Simulation summary

1. fluorite-type PtSn₂ (space group Fm-3m): r2SCAN meta-GGA unscreened plasma frequency 5.94 eV, rms band velocity at the Fermi level 10.1 ×10⁵ m/s, figure of merit ρ_0λ 14.6 ×10⁻¹⁶ Ω m²
2. Zr₃CoIr₂Al₃ (space group P-62m): r2SCAN meta-GGA unscreened plasma frequency 2.88 eV, rms band velocity at the Fermi level 3.52 ×10⁵ m/s, figure of merit ρ_0λ 24.3 ×10⁻¹⁶ Ω m², plasma frequency along the direction where it is lowest 2.17 eV, largest principal value of ω_p 3.94 eV, best-axis ρλ 16.3 ×10⁻¹⁶ Ω m²
3. Sc₃Fe₂Ge₃ (space group Cmcm): r2SCAN meta-GGA unscreened plasma frequency 1.89 eV, rms band velocity at the Fermi level 2.35 ×10⁵ m/s, figure of merit ρ_0λ 35.2 ×10⁻¹⁶ Ω m², plasma frequency along the direction where it is lowest 0.86 eV, largest principal value of ω_p 2.28 eV, best-axis ρλ 25.3 ×10⁻¹⁶ Ω m²
4. Mg₂InBi (space group P4/mmm): r2SCAN+rVV10 unscreened plasma frequency 7.54 eV, rms band velocity at the Fermi level 13.4 ×10⁵ m/s, figure of merit ρ_0λ 12.0 ×10⁻¹⁶ Ω m², plasma frequency along the direction where it is lowest 7.39 eV, largest principal value of ω_p 7.61 eV, best-axis ρλ 12.0 ×10⁻¹⁶ Ω m²
5. Zr₂Ti₄Au₃N₃ (space group C2/c): r2SCAN meta-GGA unscreened plasma frequency 3.17 eV, rms band velocity at the Fermi level 3.30 ×10⁵ m/s, figure of merit ρ_0λ 17.4 ×10⁻¹⁶ Ω m², plasma frequency along the direction where it is lowest 1.74 eV, largest principal value of ω_p 3.80 eV, best-axis ρλ 12.3 ×10⁻¹⁶ Ω m²
6. AuIn₂Te₄ (space group P3m1): r2SCAN+rVV10 unscreened plasma frequency 1.82 eV, rms band velocity at the Fermi level 3.91 ×10⁵ m/s, figure of merit ρ_0λ 58.8 ×10⁻¹⁶ Ω m², plasma frequency along the direction where it is lowest 0.61 eV, largest principal value of ω_p 2.19 eV, best-axis ρλ 40.9 ×10⁻¹⁶ Ω m²
7. FeNiAl₂ (space group Fm-3m): r2SCAN meta-GGA unscreened plasma frequency 2.86 eV, rms band velocity at the Fermi level 3.52 ×10⁵ m/s, figure of merit ρ_0λ 21.9 ×10⁻¹⁶ Ω m²
8. Sr₃In₃Sn₈ (space group Immm): r2SCAN meta-GGA unscreened plasma frequency 4.05 eV, rms band velocity at the Fermi level 6.52 ×10⁵ m/s, figure of merit ρ_0λ 21.7 ×10⁻¹⁶ Ω m², plasma frequency along the direction where it is lowest 3.29 eV, largest principal value of ω_p 5.15 eV, best-axis ρλ 14.4 ×10⁻¹⁶ Ω m²
9. CeMgZn₂ (space group Fm-3m): r2SCAN meta-GGA unscreened plasma frequency 4.51 eV, rms band velocity at the Fermi level 4.94 ×10⁵ m/s, figure of merit ρ_0λ 13.8 ×10⁻¹⁶ Ω m², current spin polarization -36 %
10. CaSbS₃ (space group Pnma): r2SCAN meta-GGA unscreened plasma frequency 2.39 eV, rms band velocity at the Fermi level 4.73 ×10⁵ m/s, figure of merit ρ_0λ 42.7 ×10⁻¹⁶ Ω m², plasma frequency along the direction where it is lowest 1.48 eV, largest principal value of ω_p 2.83 eV, best-axis ρλ 30.7 ×10⁻¹⁶ Ω m²
11. Sc₃RuC₄ (space group C2/m): r2SCAN meta-GGA unscreened plasma frequency 2.68 eV, rms band velocity at the Fermi level 3.80 ×10⁵ m/s, figure of merit ρ_0λ 28.4 ×10⁻¹⁶ Ω m², plasma frequency along the direction where it is lowest 1.77 eV, largest principal value of ω_p 3.73 eV, best-axis ρλ 15.2 ×10⁻¹⁶ Ω m²
12. HoAuIn (space group P-62m): r2SCAN meta-GGA unscreened plasma frequency 3.40 eV, rms band velocity at the Fermi level 5.64 ×10⁵ m/s, figure of merit ρ_0λ 25.2 ×10⁻¹⁶ Ω m², plasma frequency along the direction where it is lowest 1.73 eV, largest principal value of ω_p 5.37 eV, best-axis ρλ 10.9 ×10⁻¹⁶ Ω m²
13. La3Ru8P8 (space group P4/mmm): r2SCAN meta-GGA unscreened plasma frequency 2.44 eV, rms band velocity at the Fermi level 3.34 ×10⁵ m/s, figure of merit ρ_0λ 30.3 ×10⁻¹⁶ Ω m², plasma frequency along the direction where it is lowest 2.12 eV, largest principal value of ω_p 2.59 eV, best-axis ρλ 27.8 ×10⁻¹⁶ Ω m²
14. Ba₄AgO (space group Cmcm): r2SCAN meta-GGA unscreened plasma frequency 1.67 eV, rms band velocity at the Fermi level 2.60 ×10⁵ m/s, figure of merit ρ_0λ 49.4 ×10⁻¹⁶ Ω m², plasma frequency along the direction where it is lowest 1.50 eV, largest principal value of ω_p 1.91 eV, best-axis ρλ 39.5 ×10⁻¹⁶ Ω m²
15. CuP2 (space group Pna21): r2SCAN meta-GGA unscreened plasma frequency 2.65 eV, rms band velocity at the Fermi level 3.73 ×10⁵ m/s, figure of merit ρ_0λ 27.1 ×10⁻¹⁶ Ω m², plasma frequency along the direction where it is lowest 2.43 eV, largest principal value of ω_p 3.04 eV, best-axis ρλ 21.9 ×10⁻¹⁶ Ω m²
16. Ag3Cu2Se4 (space group P-1): r2SCAN meta-GGA unscreened plasma frequency 2.61 eV, rms band velocity at the Fermi level 3.08 ×10⁵ m/s, figure of merit ρ_0λ 24.6 ×10⁻¹⁶ Ω m², plasma frequency along the direction where it is lowest 2.13 eV, largest principal value of ω_p 3.00 eV, best-axis ρλ 19.5 ×10⁻¹⁶ Ω m²